Relaxed structures from a DFT study of these cases:
- an inhibitor layer of phenol (bound by phenol → C6H5O* + ½ H2) on bare TiN(100)
- a full inhibitor layer of phenol (bound by phenol → C6H5O* + ½ H2) on bare TiN(100)

They can include metastable forms and reference structures, such as a clean host or a free molecule. Learned potentials proposed many of the starting structures, and made any amorphous part.

A slab (C54H45N80O9Ti80), relaxed in r2SCAN+rVV10 with the first 80 atoms held:
268
Lattice="13.3585 0 0 0 13.3585 0 0 0 25" pbc="T T F"
N 0 0 6
N 6.679 0 6
Ti 4.676 0.668 6
Ti 11.355 0.668 6
N 2.672 1.336 6
N 9.351 1.336 6
Ti 0.668 2.004 6
Ti 7.347 2.004 6
N 5.343 2.672 6
N 12.023 2.672 6
Ti 3.34 3.34 6
Ti 10.019 3.34 6
N 1.336 4.008 6
N 8.015 4.008 6
Ti 6.011 4.676 6
Ti 12.691 4.676 6
N 4.008 5.343 6
N 10.687 5.343 6
Ti 2.004 6.011 6
Ti 8.683 6.011 6
N 0 6.679 6
N 6.679 6.679 6
Ti 4.676 7.347 6
Ti 11.355 7.347 6
N 2.672 8.015 6
N 9.351 8.015 6
Ti 0.668 8.683 6
Ti 7.347 8.683 6
N 5.343 9.351 6
N 12.023 9.351 6
Ti 3.34 10.019 6
Ti 10.019 10.019 6
N 1.336 10.687 6
N 8.015 10.687 6
Ti 6.011 11.355 6
Ti 12.691 11.355 6
N 4.008 12.023 6
N 10.687 12.023 6
Ti 2.004 12.691 6
Ti 8.683 12.691 6
Ti 0 0 8.112
Ti 6.679 0 8.112
N 4.676 0.668 8.112
N 11.355 0.668 8.112
Ti 2.672 1.336 8.112
Ti 9.351 1.336 8.112
N 0.668 2.004 8.112
N 7.347 2.004 8.112
Ti 5.343 2.672 8.112
Ti 12.023 2.672 8.112
N 3.34 3.34 8.112
N 10.019 3.34 8.112
Ti 1.336 4.008 8.112
Ti 8.015 4.008 8.112
N 6.011 4.676 8.112
N 12.691 4.676 8.112
Ti 4.008 5.343 8.112
Ti 10.687 5.343 8.112
N 2.004 6.011 8.112
N 8.683 6.011 8.112
Ti 0 6.679 8.112
Ti 6.679 6.679 8.112
N 4.676 7.347 8.112
N 11.355 7.347 8.112
Ti 2.672 8.015 8.112
Ti 9.351 8.015 8.112
N 0.668 8.683 8.112
N 7.347 8.683 8.112
Ti 5.343 9.351 8.112
Ti 12.023 9.351 8.112
N 3.34 10.019 8.112
N 10.019 10.019 8.112
Ti 1.336 10.687 8.112
Ti 8.015 10.687 8.112
N 6.011 11.355 8.112
N 12.691 11.355 8.112
Ti 4.008 12.023 8.112
Ti 10.687 12.023 8.112
N 2.004 12.691 8.112
N 8.683 12.691 8.112
N 6.68 0 10.237
Ti 4.676 0.669 10.225
Ti 11.364 0.668 10.237
N 2.671 1.335 10.236
Ti 0.663 1.997 10.235
Ti 7.339 2.006 10.226
N 12.023 2.672 10.234
Ti 3.335 3.338 10.23
Ti 10.011 3.305 10.214
N 8.017 4.008 10.232
Ti 6.01 4.666 10.227
Ti 12.727 4.662 10.215
N 4.009 5.343 10.234
N 10.689 5.344 10.249
Ti 2.008 6.022 10.221
Ti 8.65 6.023 10.212
N 0.002 6.68 10.233
Ti 4.687 7.346 10.22
Ti 11.37 7.386 10.219
N 9.354 8.015 10.232
Ti 0.674 8.683 10.232
Ti 7.354 8.693 10.222
N 5.345 9.353 10.233
Ti 3.339 10.022 10.227
Ti 10.017 10.021 10.228
N 1.337 10.688 10.237
Ti 12.689 11.349 10.231
Ti 6.012 11.357 10.228
N 10.688 12.024 10.239
Ti 2.004 12.692 10.228
Ti 8.686 12.696 10.235
N 9.35 1.331 10.275
N 5.34 2.672 10.265
N 1.343 4.006 10.268
N 6.677 6.679 10.265
N 2.676 8.017 10.266
N 12.026 9.357 10.271
N 8.017 10.691 10.27
N 4.008 12.023 10.267
N -0.001 13.356 10.272
Ti 2.668 1.338 12.222
Ti 12.024 2.675 12.227
Ti 8.011 4.014 12.216
Ti 4.013 5.34 12.214
Ti 10.69 5.34 12.211
Ti 0.004 6.685 12.217
Ti 9.354 8.012 12.216
Ti 5.346 9.354 12.214
Ti 1.337 10.683 12.222
Ti 10.684 12.023 12.225
Ti 6.679 13.355 12.22
N 4.674 0.666 12.307
N 11.35 0.671 12.332
N 0.67 2 12.327
N 7.335 2.009 12.304
N 3.339 3.344 12.322
N 10.024 3.36 12.328
N 6.011 4.67 12.319
N 12.676 4.684 12.332
N 2.009 6.013 12.303
N 8.703 6.007 12.335
N 4.685 7.346 12.297
N 11.356 7.337 12.339
N 0.673 8.683 12.328
N 7.349 8.681 12.302
N 3.345 10.02 12.317
N 10.022 10.017 12.315
N 12.688 11.346 12.318
N 6.013 11.356 12.322
N 1.999 12.691 12.314
N 8.682 12.69 12.336
Ti 9.341 1.357 12.56
Ti 5.341 2.662 12.593
Ti 1.327 4.026 12.553
Ti 6.685 6.686 12.559
Ti 2.69 8.007 12.564
Ti 12.017 9.344 12.591
Ti 8.017 10.675 12.578
Ti 4.005 12.029 12.581
Ti 0.001 13.346 12.589
O 9.214 1.474 14.384
O 5.271 2.579 14.409
O 1.239 4.083 14.385
O 6.698 6.671 14.369
O 2.758 7.942 14.374
O 11.976 9.315 14.431
O 8.004 10.569 14.395
O 3.951 12.051 14.397
O 13.309 13.261 14.407
H 12.546 2.436 14.682
H 2.687 2.181 14.818
H 10.719 7.053 14.896
H 2.031 10.352 14.98
H 10.749 12.872 14.957
H 5.529 10.117 15.149
H 7.661 12.867 15.133
H 4.692 5.191 15.17
H 0.334 7.434 15.171
C 0.575 3.862 15.521
C 8.698 1.328 15.603
C 4.691 2.351 15.594
C 12.838 2.994 15.57
C 6.462 6.32 15.634
C 2.403 7.722 15.641
C 11.599 8.87 15.632
C 7.616 10.279 15.641
C 3.489 11.798 15.626
C 12.791 13.067 15.624
C 3.313 2.153 15.704
C 10.93 7.649 15.779
C 2.467 10.869 15.83
C 11.42 12.876 15.812
C 7.903 0.221 15.914
C 6.27 10.068 15.942
C 5.357 5.534 15.957
C 1.071 7.482 15.965
H 9.566 3.146 16.33
H 8.131 7.437 16.373
H 4.394 7.954 16.372
H 9.605 10.415 16.407
H 4.849 13.171 16.543
C 9 2.264 16.598
H 6.534 2.551 16.642
C 7.31 6.786 16.64
C 3.366 7.773 16.647
H 1.342 13.209 16.565
C 5.478 2.356 16.744
C 1.033 4.447 16.704
H 1.917 5.066 16.663
C 8.569 10.247 16.66
H 12.453 10.549 16.65
C 4.065 12.447 16.718
C 0.282 13.093 16.731
H 11.421 1.998 16.817
C 12.218 2.724 16.78
C 11.909 9.622 16.771
H 1.669 1.883 17.042
C 2.738 2.007 16.958
C 10.573 7.198 17.045
H 10.076 6.241 17.147
C 2.048 10.581 17.118
C 10.915 12.756 17.1
C 7.511 0.001 17.228
H 9.854 12.62 17.243
C 5.093 5.239 17.284
C 0.709 7.311 17.29
H 1.264 9.852 17.269
C 5.886 9.871 17.261
H 4.206 4.671 17.532
H 13.04 7.089 17.529
H 4.838 9.75 17.494
H 6.919 12.485 17.465
C 8.625 2.019 17.912
C 12.652 3.338 17.949
C 0.383 4.199 17.902
C 4.894 2.182 17.988
C 7.056 6.449 17.96
C 2.992 7.607 17.97
C 11.516 9.178 18.023
C 8.172 10.043 17.972
C 3.637 12.147 18.002
C 13.123 12.98 18.011
C 3.52 2.026 18.106
C 7.904 0.874 18.237
C 10.845 7.967 18.171
C 2.636 11.206 18.211
C 11.756 12.821 18.204
C 5.945 5.678 18.29
C 1.661 7.384 18.3
C 6.829 9.862 18.281
H 8.897 2.732 18.682
H 7.717 6.822 18.736
H 3.751 7.659 18.743
H 0.752 4.666 18.807
H 8.922 10.043 18.755
H 4.104 12.649 18.842
H 5.523 2.207 18.871
H 12.164 3.113 18.89
H 11.757 9.781 18.892
H 0.441 13.019 18.856
H 3.055 1.911 19.078
H 10.556 7.614 19.154
H 2.31 10.959 19.214
H 11.342 12.743 19.203
H 7.625 0.675 19.265
H 5.731 5.437 19.325
H 1.366 7.255 19.336
H 6.514 9.716 19.308
